Compound  Symmetry  Method  Atomic volume [Å³/atom]
Sc-Au-Zn compound ScAu2Zn  Fm-3m, no. 225  TM  17.0